Computed values

- ScGaSb2 [R-3m]: PET-MAD-S 1.6 (machine-learned potential) bulk modulus B 63 GPa
- Sn2CGe [Pmn21]: DFT (PBE) electronic DOS in a window of about ±0.2 eV centered on the Fermi energy 0.089 states/eV per atom
- FePS3 [C2/m], +2.4% biaxial strain in the (001) plane, other dimensions held: DFT (r2SCAN) (remark: not the ground state) calculated minimum direct band gap 1.049 eV
- CoNiSi₂ [No. 123], -2.4% biaxial strain in the (100) plane: GFN1-xTB (tight binding) (remark: without LO-TO splitting) highest phonon wavenumber at q = 0 (without LO–TO splitting) 338 cm-1